formula & space group & case & functional & result \\
\hline
Pt$_2$Ge$_3$ (410) & Pnma & Ge termination above Pt & r2SCAN meta-GGA & vertical relaxation of surface germanium (negative towards the centre of the slab) -0.38 Å \\
Zn3V4(PO4)6 & P-1 & (001) surface, ending in O over V, O and P & r²SCAN+U & vertical relaxation of surface oxygen (negative towards the centre of the slab) -0.02 Å \\